[HSE06] Ba4In6O13 [Iba2]: calculated E_g^dir = 1.76 eV, volumetric mass density = 6.64 g/cm³, formation energy ΔE_cp relative to the most competing phases = 36 meV atom⁻¹
[RPBE] AuBi2 [C2/c], (100) surface (remark: relaxed again to a volume 9% larger than its try's): E_ads of COOH (RPBE) = 0.27 eV, E_ads of HCOO (RPBE) = -0.27 eV, ΔE_COOH* − ΔE_HCOO* calculated with RPBE = 0.536 eV
[r²SCAN] Y17Zr6MoO36 [P1]: mean atomic volume = 14 Å³/atom
[r²SCAN] Zr5NiSb3 [P63/mcm], (10-10)-oriented surface, spin polarization neglected: E_surf = 1.1 J/m2
[r²SCAN] Hf3MnFe8 [R3m], (01-18)-oriented surface: E_surf = 2.6 J/m2
[r²SCAN] Mg2Au3 [I4/mmm], (105) surface: E_surf = 1.0 J/m2
[r2SCAN+rVV10] AlSb [F-43m]: m_e* = 0.35 m_e; vs experimental value: electron mass 0.39 m_e (300 K)
[r2SCANh] ScAsTe [P4/nmm]: E_f = -1.1 eV/atom
[r2SCAN+rVV10, against HSE06's band edges] Ag2HgSiTe2Se2 [C2], point defect Cr_Si: acceptor level above the VBM = 0.68 eV, trap depth of the deepest defect level, relative to the nearest band edge = 0.33 eV, defect-related photoluminescence (PL) peak energy = 0.48 eV, classical capture barrier = 0.30 eV
[r2SCAN+rVV10] SrInBi [P4/nmm]: shear modulus μ = 12 GPa, tensile modulus = 31 GPa
[the study of a defect (r2SCAN+rVV10, against HSE06's band edges)] InAl3Sb4 [P-43m], Ni on Al's site: ΔH_f of the defect at E_F = E_VBM + E_g/2 in its most favorable growth limit = 1.77 eV
[r²SCAN] MoSi35C36 [P3m1]: net magnetization = 0.0 μB/atom
[r2SCAN+rVV10] Ge2Te2Se [Cmc21]: calculated band gap = 0.0 eV
[r2SCAN+U] FeCrTeO6 [P42nm], neutral point defect Va_Te, Te-rich limit: E_f = 8.3 eV
[r²SCAN] orthorhombic beryllium silicon nitride [Pna21], neutral point defect Va_N: vacancy-induced change in total magnetic moment = 1 μB
[r²SCAN] Ra2Sc2O5 [Pbam]: K_0 = 105 GPa